First-principles data

Calculations on the loss of one H atom from adsorbed HCHO to the Ru(0001) surface, leaving HCO* and H*, at a CH₂CHCH₂ precoverage of 2.9 per nm² (1.02 nm² cell) with harmonic transition-state theory on RPBE//rev-vdW-DF2 (remark: any barrier to entering the layer is left out) yield a log10 of the reactive uptake coefficient at 300 °C, excluding site blocking by the layer of -1.5.